{"compound": "Cs₅AsP₄S₁₂", "space_group": "P4₂/m, No. 84", "method": "r²SCAN", "band gap Eg neglecting spin-orbit coupling (r2SCAN) [eV]": 2.53}
{"compound": "BaSrPtO3", "space_group": "C2/m", "method": "r²SCAN", "band gap Eg neglecting spin-orbit coupling (r2SCAN) [eV]": 0.88}
{"compound": "FrPaO₃", "space_group": "Pm3̄m, No. 221", "method": "r²SCAN", "band gap Eg neglecting spin-orbit coupling (r2SCAN) [eV]": 3.00}
{"compound": "CsRbNaP", "space_group": "P3̄m1, No. 164", "method": "r²SCAN", "band gap Eg neglecting spin-orbit coupling (r2SCAN) [eV]": 0.82}
{"compound": "NaNO", "space_group": "P21/c", "method": "r²SCAN", "band gap Eg neglecting spin-orbit coupling (r2SCAN) [eV]": 3.77}
{"compound": "CaAg₂ZrF₈", "space_group": "Pmmm, No. 47", "method": "r²SCAN", "band gap Eg neglecting spin-orbit coupling (r2SCAN) [eV]": 2.97}
{"compound": "PbPa2Se6", "space_group": "P-31m", "method": "r²SCAN", "band gap Eg neglecting spin-orbit coupling (r2SCAN) [eV]": 0.91}
{"compound": "AgC₂N₃ (silver dicyanamide)", "space_group": "Pnma, No. 62", "method": "r²SCAN", "band gap Eg neglecting spin-orbit coupling (r2SCAN) [eV]": 3.80}
{"compound": "RbKRh₂O₄", "space_group": "P6̄m2, No. 187", "method": "r²SCAN", "band gap Eg neglecting spin-orbit coupling (r2SCAN) [eV]": 1.72}
{"compound": "Cs₃PtH₅", "space_group": "P4/mbm, No. 127", "method": "r²SCAN", "band gap Eg neglecting spin-orbit coupling (r2SCAN) [eV]": 2.44}
{"compound": "BaMg₂As₂", "space_group": "Pnma, No. 62", "method": "r²SCAN", "band gap Eg neglecting spin-orbit coupling (r2SCAN) [eV]": 1.47}
{"compound": "C9H9N3O2S2", "space_group": "P-1", "method": "r²SCAN", "band gap Eg neglecting spin-orbit coupling (r2SCAN) [eV]": 3.48}
{"compound": "C₁₂H₂₀N₂O₆", "space_group": "P1̄, No. 2", "method": "r²SCAN", "band gap Eg neglecting spin-orbit coupling (r2SCAN) [eV]": 5.06}
{"compound": "Rb₂CuInCl₆", "space_group": "Fm3̄m, No. 225", "method": "r²SCAN", "band gap Eg neglecting spin-orbit coupling (r2SCAN) [eV]": 0.11}
{"compound": "RbAg2NbCl8", "space_group": "P-1", "method": "r²SCAN", "band gap Eg neglecting spin-orbit coupling (r2SCAN) [eV]": 0.40}
{"compound": "Rb₂PbCeS₄", "space_group": "P2/m, No. 10", "method": "r²SCAN", "band gap Eg neglecting spin-orbit coupling (r2SCAN) [eV]": 0.66}
{"compound": "SrCaSn₂Te₄", "space_group": "P2/m, No. 10", "method": "r²SCAN", "band gap Eg neglecting spin-orbit coupling (r2SCAN) [eV]": 1.37}
{"compound": "C₁₆H₁₆N₆O₈", "space_group": "C2, No. 5", "method": "r²SCAN", "band gap Eg neglecting spin-orbit coupling (r2SCAN) [eV]": 3.51}
{"compound": "TlYZnSe₃", "space_group": "Cmcm, No. 63", "method": "r²SCAN", "band gap Eg neglecting spin-orbit coupling (r2SCAN) [eV]": 2.37}
{"compound": "NaMg₂InF₈", "space_group": "Cmmm, No. 65", "method": "r²SCAN", "band gap Eg neglecting spin-orbit coupling (r2SCAN) [eV]": 5.85}
{"compound": "RbLiHfSe₃", "space_group": "P2₁/m, No. 11", "method": "r²SCAN", "band gap Eg neglecting spin-orbit coupling (r2SCAN) [eV]": 1.48}
{"compound": "KGa(PO4)F", "space_group": "Pna21", "method": "r²SCAN", "band gap Eg neglecting spin-orbit coupling (r2SCAN) [eV]": 5.26}
{"compound": "FrGa(SO₄)₂", "space_group": "P3̄, No. 147", "method": "r²SCAN", "band gap Eg neglecting spin-orbit coupling (r2SCAN) [eV]": 5.64}
{"compound": "SrIrF₅", "space_group": "C2/c, No. 15", "method": "r²SCAN", "band gap Eg neglecting spin-orbit coupling (r2SCAN) [eV]": 1.33}
{"compound": "B1 lead(II) sulfide", "method": "r²SCAN", "band gap Eg neglecting spin-orbit coupling (r2SCAN) [eV]": 0.63, "lab value": "band gap = 0.42 eV (NaCl type)"}
{"compound": "C₂H₁₀As₂N₂O₄", "space_group": "C2/c, No. 15", "method": "r²SCAN", "band gap Eg neglecting spin-orbit coupling (r2SCAN) [eV]": 3.95}
{"compound": "K2LiAsF6", "space_group": "Fm-3m", "method": "r²SCAN", "band gap Eg neglecting spin-orbit coupling (r2SCAN) [eV]": 5.00}
{"compound": "KGaSe₃", "space_group": "P1, No. 1", "method": "r²SCAN", "band gap Eg neglecting spin-orbit coupling (r2SCAN) [eV]": 2.07}
{"compound": "β-Li3N", "space_group": "P63/mmc", "method": "r²SCAN", "band gap Eg neglecting spin-orbit coupling (r2SCAN) [eV]": 1.80, "lab value": "Li3N (P6/mmm): band gap = 2.2 eV (300 K)"}
{"compound": "RaSrTa₂O₇", "space_group": "Immm, No. 71", "method": "r²SCAN", "band gap Eg neglecting spin-orbit coupling (r2SCAN) [eV]": 2.74}
{"compound": "Cs₂AgLaBr₆", "space_group": "Fm3̄m, No. 225", "method": "r²SCAN", "band gap Eg neglecting spin-orbit coupling (r2SCAN) [eV]": 3.73}
{"compound": "KTl(HF2)2", "space_group": "I422", "method": "r²SCAN", "band gap Eg neglecting spin-orbit coupling (r2SCAN) [eV]": 5.00}